{"formula": "iron(II) sulfide", "sg": "P4/nmm, #129", "case": "under uniaxial strain of +1% in the [100] direction", "xc": "DFT (LDA)", "density of states within about 0.2 eV of the Fermi level [states/eV per atom]": 0.533, "mean Fermi velocity [10⁵ m/s]": 3.070, "energy relative to the unstrained cell [meV/atom]": 0.370, "uniaxial stress, positive in tension [GPa]": 0.840}
{"formula": "Al1 Au2 Mg1", "sg": "Fm-3m, #225", "xc": "DFT (LDA)", "volume [Å³/atom]": 16.1}
{"formula": "CAsO3", "sg": "R-3m", "xc": "r2SCAN+D3(BJ)", "remark": "without LO-TO splitting", "highest zone-center phonon [cm-1]": 1528}
{"formula": "B2 Ca1 Pt3", "sg": "P6/mmm, #191", "xc": "DFT (LDA)", "density of states within about 0.2 eV of the Fermi level [states/eV per atom]": 0.273}
{"formula": "Ag2 Pb1 S4 Zn1", "sg": "I-4, #82", "case": "(001)-plane biaxial strain: -0.5%", "xc": "r2SCAN50", "calculated smallest direct gap [eV]": 3.054}
{"formula": "Ga4 Hg1 Sb4 Te1", "sg": "R3m, #160", "case": "+2% [11-20] uniaxial strain, lateral dimensions fixed", "xc": "DFT-PBEsol", "lowest optical phonon at the zone centre (negative if imaginary) [cm⁻¹]": 21.63}
{"formula": "α-tin", "case": "+2.25% shear, axes [110] and [001]", "xc": "DFT (r2SCAN)", "density of states within about 0.2 eV of the Fermi level [states/eV per atom]": 0.036, "energy relative to the unstrained cell [meV/atom]": 1.745, "shear stress [GPa]": 0.682}
{"formula": "In4AlN5", "sg": "Imm2", "xc": "mBJ", "calculated band gap [eV]": 1.06}
{"formula": "monoclinic gallium(III) sulfide", "xc": "MN12-SX", "calculated band gap [eV]": 3.01, "measured": "optical gap 3.44 eV (α, monoclinic)"}
{"formula": "Ga1 Ni1 Ti1", "sg": "P-62m, #189", "case": "(10-10)-plane biaxial strain: +0.5%", "xc": "r2SCAN+SOC", "density of states within about 0.2 eV of the Fermi level [states/eV per atom]": 0.557, "energy relative to the unstrained cell [meV/atom]": 0.617, "mean in-plane stress, positive in tension [GPa]": 1.343}
{"formula": "Ca3Mg2Cu2P4", "sg": "P-3m1", "xc": "hybrid DFT (HSE06)", "elastic Debye temperature [K]": 477.4}
{"formula": "Br6 Ra2 Sr1", "sg": "P-62m, #189", "xc": "PBE0", "calculated smallest direct gap [eV]": 5.461}
{"formula": "Br3 Cl1 Cu2 K1 Tl1", "sg": "P1, #1", "xc": "DFT-PBEsol", "hole mass (harmonic mean over directions) [m_e]": 2.012, "shear modulus (Hill average) [GPa]": 4.30, "Young's modulus (Hill average) [GPa]": 11.48, "highest zone-centre vibration of the computed cell [cm⁻¹]": 363.1, "energy of mixing from KTlCu2Cl4 and KTlCu2Br4 in the I222 structure [meV/atom]": 1.436, "Poisson's ratio (Hill average)": 0.335}
{"formula": "FeGa2", "sg": "Fddd", "xc": "SevenNet-0 (machine-learned potential)", "formation energy [eV/atom]": -0.10}
{"formula": "Au1 Bi1 In2 Sn1", "sg": "P3m1, #156", "xc": "HISS", "remark": "without LO-TO splitting", "highest zone-center phonon [cm-1]": 137}
{"formula": "Ir1 Mg1 Pt1 Sc1", "sg": "F-43m, #216", "xc": "DFT-PBEsol", "remark": "doubtful", "density of states within about 0.2 eV of the Fermi level [states/eV per atom]": 0.327}
{"formula": "O4 Pt1 Sr3", "sg": "I4/mmm, #139", "xc": "DFT-PBEsol", "formation energy [eV/atom]": -2.21}
{"formula": "ordered Sr0.5Ca0.5O2", "sg": "C2, #5", "xc": "DFT-PBEsol", "calculated band gap [eV]": 2.90}
{"formula": "Ba3 O9 Sc4", "sg": "R-3m, #166", "xc": "DFT (LDA)", "hole mass (harmonic mean over directions) [m_e]": 1.216}
{"formula": "Mg2Zn3S4Te", "sg": "R3m", "xc": "r2SCAN+D4", "volume [Å³/atom]": 22.3}
{"formula": "HfSeH2", "sg": "R3m", "xc": "DFT-PBEsol", "remark": "doubtful", "mean electronic relative permittivity": 20.81, "long-wavelength refractive index (mean over directions)": 4.562}
{"formula": "Co1 Zn1 Zr1", "sg": "Cmcm, #63", "case": "under uniaxial strain of +0.8% in the [001] direction", "xc": "hybrid DFT (HSE06)", "volume [Å³/atom]": 15.2}
{"formula": "BaSn2Te3", "sg": "P-3m1", "xc": "revTPSS", "hole mass (harmonic mean over directions) [m_e]": 0.222}
{"formula": "Br6 Na2 Th1", "sg": "P-31m, #162", "xc": "BEEF-vdW", "formation energy [eV/atom]": -1.91}
{"formula": "TiPtCu", "sg": "P-6m2", "xc": "DFT (r2SCAN)", "resistivity times mean free path, ρλ (in the basal plane) [10⁻¹⁶ Ω m²]": 8.129, "resistivity times mean free path, ρλ (along c) [10⁻¹⁶ Ω m²]": 4.655}
{"formula": "Cl5 Cs4 Tl1", "sg": "I4, #79", "xc": "DFT (r2SCAN)", "lattice constant a [Å]": 10.86, "lattice constant c [Å]": 6.957, "density [g/cm³]": 3.695, "mean distance to the nearest neighbour [Å]": 3.287, "mean distance from Cl to its nearest neighbour [Å]": 3.227}
{"formula": "SrCu2", "sg": "P6/mmm", "case": "on the lattice of SrZn2", "xc": "DFT (LDA)", "remark": "without LO-TO splitting", "highest zone-center phonon [cm-1]": 132}
{"formula": "NaCl-type scandium monoselenide", "case": "+2% biaxial (001) strain at constant perpendicular cell length", "xc": "MS1", "density of states within about 0.2 eV of the Fermi level [states/eV per atom]": 0.632, "mean Fermi velocity [10⁵ m/s]": 6.445, "energy relative to the unstrained cell [meV/atom]": 8.931, "mean in-plane stress, positive in tension [GPa]": 3.898}
{"formula": "CaMnF6", "sg": "R-3", "case": "+0.5% biaxial strain in the (0001) plane", "xc": "hybrid DFT (HSE06)", "calculated band gap [eV]": 5.63}
{"formula": "InAl5AsSb5", "sg": "P3m1", "case": "at 6 GPa", "xc": "B1WC", "calculated smallest direct gap [eV]": 1.639}
{"formula": "La2 P1 Te1", "sg": "P4/mmm, #123", "xc": "DFT-PBEsol", "density of states within about 0.2 eV of the Fermi level [states/eV per atom]": 0.394, "mean Fermi velocity [10⁵ m/s]": 6.578, "shear modulus (Hill average) [GPa]": 38.18, "Young's modulus (Hill average) [GPa]": 97.11, "elastic constant C11 [GPa]": 120.5, "elastic constant C12 [GPa]": 73.56}
{"formula": "Ga3 Ge1 Ir4", "sg": "P4/mmm, #123", "xc": "r2SCAN-L", "formation energy [eV/atom]": -0.28}